Calculated properties

Ta2ZrHfO8 in Pm, no. 6, -1.5% [100] uniaxial strain; r2SCAN meta-GGA; distance from hafnium to the furthest atom in its first coordination sphere: 2.213 Å; mean lateral strain ε_lat: 0.534 %
HfVTi2O8 in Cmm2; DFT (PBEsol); distance from hafnium to the furthest atom in its first coordination sphere: 2.072 Å
Hf2TiMoSi2 in P21/m, -2.4% biaxial strain in the (010) plane; DFT (PBE); distance from hafnium to the furthest atom in its first coordination sphere: 3.121 Å; out-of-plane strain ε⊥ for the (010) orientation: 2.845 %
PbHfO3 in Pbam, -0.5% uniaxial strain along [010]; DFT (PBE); distance from hafnium to the furthest atom in its first coordination sphere: 2.170 Å; mean lateral strain ε_lat: 0.157 %
TaHfC2 in P2/m, no. 10, +2.4% [100] uniaxial strain; DFT (PBE); distance from hafnium to the furthest atom in its first coordination sphere: 2.342 Å; mean lateral strain ε_lat: -0.514 %
TiHfO4 in P21, no. 4, (001) in-plane biaxial strain of -0.8%; DFT (PBEsol); distance from hafnium to the furthest atom in its first coordination sphere: 2.212 Å; out-of-plane strain ε⊥ for the (001) orientation: 0.686 %
Ti4Hf4CN7 in Amm2, at 5 GPa; DFT (PBEsol); distance from hafnium to the furthest atom in its first coordination sphere: 2.234 Å; dilatation ΔV/V: -1.697 %
TiHfSi2 in Pmc21, no. 26, +1.2% [100] uniaxial strain; DFT (PBEsol); distance from hafnium to the furthest atom in its first coordination sphere: 2.828 Å; mean lateral strain ε_lat: -0.346 %